Calculated properties

- Sc2Ti2N3 (scandium titanium nitride) [#166]: DFT (r2SCAN) theoretical band gap Eg 0.0 eV
- ZnIn2SnP4 [I-4]: r²SCANh theoretical band gap Eg 1.6 eV